{"compound": "1T-TiSe2", "space_group": "P-3m1", "system": "sheet, 5 layers", "method": "r2SCAN+D3(BJ)", "work function φ [eV]": 5.5}
{"compound": "BiSbSe2Te", "space_group": "R3m", "system": "2D form, thickness of 3 layers", "method": "PBE+D3(BJ)", "ionization potential (IP) [eV]": 5.2}